Calculated properties

crystal & symmetry & functional & lowest optical-branch frequency at the BZ center (negative for an imaginary mode) [cm⁻¹] \\
\hline
Co$_2$NiCuAl$_4$ & #25 & MACE-MPA-0 (machine-learned potential) & 69.65 \\
Cu4Sn & R-3m & r2SCAN & 51.65 \\